DFT results

## ZrO2 (zirconium oxide) (P4_2/nmc), point defect Ga_Zr
DD-RSH-CAM results
Ga off-site displacement, q = +1: 0.22 angstrom